Simulation summary

compound	space group	case	functional	remark	result
monoclinic gallium oxide	-	Cd incorporated on the Ga sublattice (Cd_{Ga}), in its lowest form at each charge	r2SCAN	not checked against measurements	charge-state transition level (0/−) referenced to the VBM 0.48 eV; pressure dependence of the (0/-1) level above EV, d(ET − EV)/dP 12 meV/GPa; pressure coefficient of the energy separation from the (0/-1) level up to the CBM 33 meV/GPa
additional silver atom in an amorphous Si-rich SiN:H matrix with 13 atomic percent hydrogen	-	mean over cells' lowest sites	r2SCAN+rVV10 on r2SCAN geometries	not checked against measurements; the glass is a bond-switching model; charge or spin leaves the guest in some cells; inside a band	charge-state transition level (2+/+) referenced to the VBM -0.34 eV
α-arsenic triselenide	-	W incorporated on the As sublattice (W_{As}), on the 4e site with 3 Se neighbours at a mean 2.43 Å	G0W0@r2SCAN + r2SCAN+rVV10 relaxation energies	a lower state may be missing; spin-orbit coupling matters here, and is left out; less sure for a partly filled d or f shell; a charge may not be stable; not converged with the cell's size; not checked against measurements	charge-state transition level (3+/2+) referenced to the VBM 0.11 eV
orthorhombic antimony selenide	No. 62	Pd incorporated on the Sb sublattice (Pd_{Sb}), on the 4c site with 5 Se neighbours at a mean 2.84 Å	HSE06	less sure for a partly filled d or f shell	charge-state transition level (+/0) referenced to the VBM 0.20 eV; charge-state transition level (+/0) under the CBM 1.24 eV; charge-state transition level (0/−) referenced to the VBM 0.57 eV; charge-state transition level (0/−) under the CBM 0.87 eV; charge-state transition level (−/3−) referenced to the VBM 1.13 eV; charge-state transition level (−/3−) under the CBM 0.31 eV
alpha-quartz silica	No. 154	Zr-Cu pair (Zr_{Si}–Cu_{i}), in its lowest form at each charge	HSE06	not checked against measurements	charge-state transition level (2+/+) referenced to the VBM 1.46 eV; pressure dependence of the (+2/+1) level above EV, d(ET − EV)/dP 86 meV/GPa; pressure coefficient of the energy separation from the (+2/+1) level up to the CBM 19 meV/GPa
GaAlSb2	No. 115	vanadium incorporated on the Al sublattice, an ordered alloy	r2SCAN+rVV10 with HSE06 band edges	spin-orbit coupling matters here, and is left out; less sure for a partly filled d or f shell; a charge may not be stable; this method missed its lab check	charge-state transition level (0/−) referenced to the VBM 0.98 eV; charge-state transition level (0/−) under the CBM 0.11 eV
Mg3CdTe4	No. 215	Pd incorporated on the Cd sublattice (Pd_{Cd}), an ordered alloy	DD-RSH-CAM	spin-orbit coupling matters here, and is left out; less sure for a partly filled d or f shell	charge-state transition level (+/0) referenced to the VBM 0.48 eV; charge-state transition level (+/0) under the CBM 2.87 eV; charge-state transition level (0/−) referenced to the VBM 1.39 eV; charge-state transition level (0/−) under the CBM 1.97 eV; charge-state transition level (−/2−) referenced to the VBM 3.01 eV; charge-state transition level (−/2−) under the CBM 0.35 eV
rutile tin dioxide	-	Sn vacancy (V_{Sn}), net spin 2 μB at charge -2 and 1 μB at charge -3	HSE06	one charge is never the lowest (negative U)	charge-state transition level (2−/3−) referenced to the VBM 2.20 eV; charge-state transition level (2−/3−) under the CBM 0.66 eV
monoclinic ZrO2	P21/c	Ga on Zr's site next to Ta on Zr's site, in its lowest form at each charge	r2SCAN	its two charges lie on unlike sites or axes; not checked against measurements	charge-state transition level (0/−) referenced to the VBM 4.08 eV; pressure dependence of the (0/-1) level above EV, d(ET − EV)/dP 16 meV/GPa; pressure coefficient of the energy separation from the (0/-1) level up to the CBM -15 meV/GPa
wurtzite GaN	P63mc	Cd on Ga's site next to interstitial F, in its lowest form at each charge	HSE06	the spin is unsure; not checked against measurements	charge-state transition level (0/−) referenced to the VBM 0.95 eV; pressure dependence of the (0/-1) level above EV, d(ET − EV)/dP -18 meV/GPa; pressure coefficient of the energy separation from the (0/-1) level up to the CBM 56 meV/GPa
Si on Sn's site in free-standing monolayer SnS (puckered)	-	-	dielectric-dependent range-separated hybrid r2SCAN	the defect holds the carrier little better than the perfect sheet does; the same atoms are lower as another defect; one charge is never the lowest in HSE06 (negative U); an unsure charge correction; a charge is only barely stable; such values missed their lab check	charge-state transition level (−/2−) referenced to the VBM 2.66 eV; charge-state transition level (−/2−) under the CBM 0.42 eV; position of the -1/-2 defect transition level relative to E_vac -3.01 eV
rhombohedral lanthanum aluminate	-	Ti incorporated on the Al sublattice (Ti_{Al}), net spin 0 μB at charge +1 and 1 μB at charge 0	r2SCAN	this method missed its lab check	charge-state transition level (+/0) referenced to the VBM 3.53 eV; charge-state transition level (+/0) under the CBM 0.86 eV
w-aluminum nitride	-	Mg-H pair (Mg_{Al}–H_{i}), net spin 1 μB at charge -1 and 0 μB at charge -2	HISS	one charge is never the lowest (negative U); the pair isn't bound at some charges; this method missed its lab check	charge-state transition level (−/2−) referenced to the VBM 3.29 eV; charge-state transition level (−/2−) under the CBM 3.33 eV
hexagonal lanthanum oxide	-	Pt incorporated on the La sublattice (Pt_{La})	r2SCAN with HSE06 band edges	spin-orbit coupling matters here, and is left out; less sure for a partly filled d or f shell; r2SCAN misplaces the host's 4f levels; the host's gap may be too narrow	charge-state transition level (4+/2+) referenced to the VBM 0.77 eV; charge-state transition level (4+/2+) under the CBM 4.51 eV; charge-state transition level (2+/+) referenced to the VBM 1.03 eV; charge-state transition level (2+/+) under the CBM 4.25 eV; charge-state transition level (+/−) referenced to the VBM 1.82 eV; charge-state transition level (+/−) under the CBM 3.47 eV
Al2SbAs	P-4m2	Zr on Al's site, an ordered alloy	HSE06	spin-orbit coupling matters here, and is left out; less sure for a partly filled d or f shell; this method missed its lab check	charge-state transition level (+/0) referenced to the VBM 0.93 eV; charge-state transition level (+/0) under the CBM 0.41 eV
ordered inverse spinel zinc orthostannate	No. 91	B incorporated on the Sn sublattice (B_{Sn})	HSE06	not converged with the cell's size; the carriers may be the host's own; a charge may not be stable; the host's gap may be too narrow; not checked against measurements	charge-state transition level (3+/2+) referenced to the VBM 0.55 eV; charge-state transition level (3+/2+) under the CBM 2.76 eV